{"formula": "CeO₆SrTi₂", "sg": "I4̄2m", "xc": "r2SCAN+U", "Ti–O nearest-neighbor distance [angstrom]": 1.98, "Ce–O nearest-neighbor distance [angstrom]": 2.49, "Sr–O nearest-neighbor distance [angstrom]": 2.58}
{"formula": "Co", "sg": "Fm3̄m", "xc": "DFT (r2SCAN)", "nearest-neighbour Co–Co distance [angstrom]": 2.48}
{"formula": "GeSe₃TeZr", "sg": "Cmc2₁", "xc": "r2SCAN+rVV10", "nearest-neighbour Se–Se distance [angstrom]": 2.36, "Ge–Se nearest-neighbor distance [angstrom]": 2.50, "Ge–Te nearest-neighbor distance [angstrom]": 2.67, "Zr–Se nearest-neighbor distance [angstrom]": 2.74}
{"formula": "KO₈S₂Sc", "sg": "C2/m", "xc": "DFT (r2SCAN)", "S–O nearest-neighbor distance [angstrom]": 1.45, "Sc–O nearest-neighbor distance [angstrom]": 2.05, "K–O nearest-neighbor distance [angstrom]": 2.87}
{"formula": "CsHgBr", "sg": "Fmmm", "xc": "r2SCAN+rVV10", "nearest-neighbour Hg–Hg distance [angstrom]": 3.16, "Cs–Br nearest-neighbor distance [angstrom]": 3.51}
{"formula": "Na₂NiO₆Te", "sg": "P3̄1c", "xc": "r2SCAN+U", "Ni–O nearest-neighbor distance [angstrom]": 1.88, "Te–O nearest-neighbor distance [angstrom]": 1.94, "Na–O nearest-neighbor distance [angstrom]": 2.27}
{"formula": "Ag3TeF7", "sg": "Cmc21", "xc": "DFT (r2SCAN)", "Te–F nearest-neighbor distance [angstrom]": 1.91, "Ag–F nearest-neighbor distance [angstrom]": 2.23}
{"formula": "CuLa₄Si₃", "sg": "Pmm2", "xc": "DFT (r2SCAN)", "Cu–Si nearest-neighbor distance [angstrom]": 2.43, "nearest-neighbour Si–Si distance [angstrom]": 2.52, "La–Cu nearest-neighbor distance [angstrom]": 3.12, "La–Si nearest-neighbor distance [angstrom]": 3.15}
{"formula": "Al₂InZr₂", "sg": "P4/mbm", "xc": "DFT (r2SCAN)", "nearest-neighbour Al–Al distance [angstrom]": 2.48, "In–Al nearest-neighbor distance [angstrom]": 2.78, "Zr–Al nearest-neighbor distance [angstrom]": 2.84}
{"formula": "BCd₂FO₃", "sg": "Pnma", "xc": "DFT (r2SCAN)", "B–O nearest-neighbor distance [angstrom]": 1.38, "Cd–O nearest-neighbor distance [angstrom]": 2.23, "Cd–F nearest-neighbor distance [angstrom]": 2.27}
{"formula": "Co₃Ni₂Pt₃", "sg": "Immm", "xc": "DFT (r2SCAN)", "Co–Ni nearest-neighbor distance [angstrom]": 2.54, "Ni–Pt nearest-neighbor distance [angstrom]": 2.56, "Co–Pt nearest-neighbor distance [angstrom]": 2.62}
{"formula": "Cs3TiBr6", "sg": "C2/c", "xc": "r2SCAN+U+rVV10", "Ti–Br nearest-neighbor distance [angstrom]": 2.61, "Cs–Br nearest-neighbor distance [angstrom]": 3.57}